DFT results

hybrid DFT (HSE06) run on monoclinic FeCo3Pt (space group P2_1/m, #11) finished: net spin moment = 1.92 μB/atom
mTASK run on tetragonal MgMnSe2 (space group P-4m2, #115) finished: net spin moment = 1.25 μB/atom
DFT-LDA run on trigonal RuCo2NiSi2 (space group P3m1, #156) finished: net spin moment = 0.09 μB/atom
DFT (PBEsol) run on orthorhombic TaCo2 (space group Cmcm, #63), constrained to the TaRh2 lattice finished: net spin moment = 0.22 μB/atom
DFT-LDA run on inverse Heusler Mn2CoAl (remark: doubtful) finished: net spin moment = 0.50 μB/atom [measured: saturation moment per atom 0.5 μB (inverse Heusler)]
hybrid DFT (HSE06) run on monoclinic Mn3AsCl2Br (space group Pm, #6), constrained to the Cd3AsCl2Br lattice finished: net spin moment = 2.14 μB/atom
DFT (r2SCAN) run on LaVNO (space group P4/mmm) finished: net spin moment = 0.00 μB/atom
DFT (PBEsol) run on tetragonal BaSrIrO4 (space group I4mm, #107) finished: net spin moment = 0.06 μB/atom
DFT (PBEsol) run on orthorhombic V2MoCoIr2Si3 (space group Amm2, #38) finished: net spin moment = 0.21 μB/atom
PBEsol+SOC run on tetragonal Nb2MnFeIr2Al2 (space group P-4m2, #115), biaxially strained by +0.75% in the (001) plane finished: net spin moment = 0.11 μB/atom
DFT (PBEsol) run on trigonal Ni5Cu7 (space group P3m1, #156), biaxially strained by +2.4% in the (0001) plane finished: net spin moment = 0.15 μB/atom
DFT-LDA run on GeRhF6 (space group R-3) finished: net spin moment = 0.12 μB/atom